{"compound": "HfRu2Cu", "space_group": "P4/mmm, tetragonal", "system": "at 4 GPa", "method": "PET-OMat-S (machine-learned potential)", "mean atomic volume [Å^3/atom]": 14.6}
{"compound": "MoW3Te8", "space_group": "P-1, triclinic", "method": "r2SCAN+D3(BJ)", "calculated VBM–CBM gap [eV]": 0.00}
{"compound": "ZnCl2 (zinc(II) chloride)", "space_group": "Pnnm, orthorhombic", "method": "r²SCAN", "calculated minimum vertical band gap [eV]": 3.996}
{"compound": "Ti6CoPt", "space_group": "I4/mmm, tetragonal", "method": "PET-OMat-S (machine-learned potential)", "elastic stiffness constant C44 [GPa]": 76.99, "Poisson's ratio (Hill)": 0.341, "isotropic aggregate VP [km/s]": 5.233, "S-wave velocity of the polycrystalline material [km/s]": 2.574, "elastic-constant Debye temperature TD [K]": 343.1}
{"compound": "Mo2SSe3", "space_group": "Pmm2, orthorhombic", "method": "rev-vdW-DF2", "calculated VBM–CBM gap [eV]": 0.78}
{"compound": "RuNi5", "space_group": "Amm2", "system": "+1.2% biaxial strain in the (010) plane", "method": "MACE-MPA-0 (machine-learned potential)", "strain-induced change in total energy [meV atom⁻¹]": 3.766, "average in-plane stress (tensile positive) [GPa]": 4.342}
{"compound": "Hf2OsIn", "space_group": "P4/mmm, tetragonal", "system": "on the lattice of Hf2FeIn", "method": "PET-OMat-S (machine-learned potential)", "bulk modulus B0 [GPa]": 155}
{"compound": "SrAuO2", "space_group": "C2/m, monoclinic", "method": "SCAN", "remark": "doubtful: it includes the strain energy of another functional's geometry", "ΔHf [eV per atom]": -1.78}
{"compound": "Mg4CdHgTe6", "space_group": "P1, triclinic", "method": "HSE06", "theoretical density [g/cm^3]": 4.756, "nearest-neighbor distance averaged over all atoms [Å]": 2.802, "lattice parameter a [Å]": 7.949, "lattice parameter b [Å]": 7.949, "unit-cell edge length c [Å]": 7.961, "average distance from the Te site to its 4 nearest neighbors [Å]": 2.812}
{"compound": "Ni3Sb4", "space_group": "C2/m", "system": "at 7.5 GPa", "method": "SCAN+rVV10", "reflectance at 589 nm [%]": 60.79, "refractive index at a wavelength of 589 nm": 2.616, "k at 589 nm": 3.689, "refractive index at a wavelength of 193 nm": 1.188, "k at 193 nm": 2.572}
{"compound": "CdSnCu2O4", "space_group": "Pmm2", "method": "MACE-MPA-0 (machine-learned potential)", "softest optical mode frequency at q = 0 (negative if unstable) [1/cm]": 50.96}
{"compound": "C7H8O2Te", "space_group": "P-1", "system": "at 4 GPa", "method": "HISS+SOC", "electron effective mass [m_0]": 1.40}
{"compound": "NiAlAsSe", "space_group": "R3m, rhombohedral", "system": "on the lattice of ZnAlAsSe", "method": "GGA-PBEsol", "remark": "doubtful", "total magnetic moment per atom [Bohr magnetons per atom]": 0.04}
{"compound": "C5H10CdN4O4S2", "space_group": "P212121", "system": "at 6 GPa", "method": "PBEsol+D3(BJ)", "mean atomic volume [Å^3/atom]": 8.8}
{"compound": "Bi2CN2O2", "space_group": "P-3m1", "system": "-2.4% biaxial strain in the (10-10) plane", "method": "rSCAN", "calculated minimum vertical band gap [eV]": 2.645}
{"compound": "Ni2Al3", "space_group": "I4/mmm", "measured": "Ni2Al3 (δ, P-3m1): formation enthalpy -282.6 kJ/mol, or -0.5858 eV/atom", "method": "GGA-PBEsol", "ΔHf [eV per atom]": -0.51}